Computed values

With HSE06@PBE, we obtain for ZnCdSn4O6 (Cm) a calculated bandgap of 1.60 eV. With DFT (r2SCAN), we obtain for Pd6SnGeSi (P-6) a calculated bandgap of 0.00 eV.